At the ωB97X-D3(BJ) level, gaseous ZrH3(SH) (name: trihydrido(sulfanyl)zirconium) shows a zero-point vibrational energy of 0.700 eV, a harmonic frequency of the softest vibrational mode of 133 cm^-1 and a harmonic wavenumber of the highest-frequency mode of 2666 cm^-1.

According to ωB97X-D3(BJ), gaseous SnCl2Br (name: bromodichlorotin) has a zero-point vibrational energy of 0.082 eV.

According to ωB97X-D3(BJ), gaseous MoCp(NH2)2 (name: diamido(cyclopentadienyl)molybdenum) (remark: a ground state's spin is unsure) has a zero-point vibrational energy of 3.708 eV.

At the ωB97X-D3(BJ) level, gaseous Si(NEt2)2⁺ (doublet, cation of: bis(diethylamido)silicon) shows a zero-point vibrational energy of 7.683 eV.